Computed values

delta-Lu6UO12 was studied in r2SCAN meta-GGA, where its B_0 equals 155 GPa.
monoclinic Ti6Ir5Ga in C2/m was studied in r2SCAN meta-GGA, where its B_0 equals 216 GPa.
YCuAu in Cmcm was studied in r2SCAN meta-GGA, where its B_0 equals 92 GPa.
monoclinic CH8CuN2O5P2 in C2/c was studied in r2SCAN+rVV10, where its B_0 equals 23 GPa.
Within r2SCAN meta-GGA, tetragonal SrPdSn2Ge in I4mm is found to have a B_0 of 68 GPa.
hexagonal ThRu3B2 in P6/mmm was studied in r2SCAN meta-GGA, where its B_0 equals 243 GPa.
Within r2SCAN meta-GGA, orthorhombic ZrCoH3 (zirconium cobalt hydride) in Cmcm is found to have a B_0 of 149 GPa.
tetragonal Y2Cu2Ag in P4/mbm was studied in r2SCAN meta-GGA, where its B_0 equals 76 GPa.